Calculated properties

When V5In (Cmmm) is calculated with r2SCAN, the principal EFG component V_zz at the In site is 8.62 ×10²¹ V/m², the indium electric field gradient (EFG) asymmetry parameter is 0.74, the magnitude of C_Q(In) is 161 MHz and the highest In NQR frequency is 25.6 MHz.
When AgSe2O5 (No. 60) is calculated with r2SCAN, the principal EFG component V_zz at the Ag site is 13.7 ×10²¹ V/m², the silver electric field gradient (EFG) asymmetry parameter is 0.07, the principal EFG component V_zz at the Se site is -36.8 ×10²¹ V/m² and the selenium electric field gradient (EFG) asymmetry parameter is 0.46.
When C4H6NiS6 (P21/c) is calculated with r2SCAN+rVV10, the principal EFG component V_zz at the Ni site is -16.5 ×10²¹ V/m², the nickel electric field gradient (EFG) asymmetry parameter is 0.61, the magnitude of C_Q(Ni) is 64.7 MHz and the highest Ni NQR frequency is 34.3 MHz.
We ran r2SCAN on Zr2NiIr2CuAl2 (No. 115) and found that its principal EFG component V_zz at the Al site is -0.14 ×10²¹ V/m², its aluminum electric field gradient (EFG) asymmetry parameter is 0.91, its magnitude of C_Q(Al) is 0.511 MHz and its highest Al NQR frequency is 0.137 MHz.
We ran r2SCAN on Y4AsP2S (No. 10) and found that its principal EFG component V_zz at the As site is 1.14 ×10²¹ V/m², its arsenic electric field gradient (EFG) asymmetry parameter is 0.06, its magnitude of C_Q(As) is 8.59 MHz, its highest As NQR frequency is 4.30 MHz, its principal EFG component V_zz at the S site is -0.69 ×10²¹ V/m² and its sulfur electric field gradient (EFG) asymmetry parameter is 0.81.
We ran r2SCAN on NaBiS2 (R-3m) and found that its principal EFG component V_zz at the Na site is -0.101 ×10²¹ V/m², its sodium electric field gradient (EFG) asymmetry parameter is 0.00, its magnitude of C_Q(Na) is 0.255 MHz, its highest Na NQR frequency is 0.128 MHz, its principal EFG component V_zz at the Bi site is 3.37 ×10²¹ V/m² and its bismuth electric field gradient (EFG) asymmetry parameter is 0.00.
When cubic BaBiO3 (No. 225) is calculated with r2SCAN, the principal EFG component V_zz at the Ba site is 0.00 ×10²¹ V/m², the principal EFG component V_zz at the O site is 10.2 ×10²¹ V/m², the oxygen electric field gradient (EFG) asymmetry parameter is 0.00, the magnitude of C_Q(O) is 6.32 MHz and the highest O NQR frequency is 1.90 MHz.
We ran r2SCAN on the Mg-Ga-Al compound MgGa12Al6 (No. 148) and found that its principal EFG component V_zz at the Mg site is -0.01 ×10²¹ V/m², its principal EFG component V_zz at the Al site is 0.44 ×10²¹ V/m², its aluminum electric field gradient (EFG) asymmetry parameter is 0.40, its magnitude of C_Q(Al) is 1.56 MHz and its highest Al NQR frequency is 0.454 MHz.
We ran r2SCAN on calcium silver sulfide (Ca6Ag2S) (No. 14) and found that its principal EFG component V_zz at the Ag site is 3.82 ×10²¹ V/m², its silver electric field gradient (EFG) asymmetry parameter is 0.65, its principal EFG component V_zz at the S site is 0.89 ×10²¹ V/m², its sulfur electric field gradient (EFG) asymmetry parameter is 0.72, its magnitude of C_Q(S) is 1.49 MHz and its highest S NQR frequency is 0.804 MHz.
We ran r2SCAN on yttrium zirconium nickel boride (YZrNi8B2) (No. 191) and found that its principal EFG component V_zz at the Y site is 5.67 ×10²¹ V/m², its yttrium electric field gradient (EFG) asymmetry parameter is 0.00, its principal EFG component V_zz at the Zr site is 5.37 ×10²¹ V/m², its zirconium electric field gradient (EFG) asymmetry parameter is 0.00, its magnitude of C_Q(Zr) is 22.9 MHz and its highest Zr NQR frequency is 6.86 MHz.
We ran r2SCAN+U on Mn5OF11 (No. 1) and found that its principal EFG component V_zz at the O site is -11.1 ×10²¹ V/m², its oxygen electric field gradient (EFG) asymmetry parameter is 0.11, its magnitude of C_Q(O) is 6.84 MHz and its highest O NQR frequency is 2.05 MHz.
We ran r2SCAN on rubidium mercury fluoride (Rb2HgF5) (No. 15) and found that its principal EFG component V_zz at the Rb site is 3.71 ×10²¹ V/m², its rubidium electric field gradient (EFG) asymmetry parameter is 0.72, its magnitude of C_Q(Rb) is 12.0 MHz and its highest Rb NQR frequency is 6.48 MHz.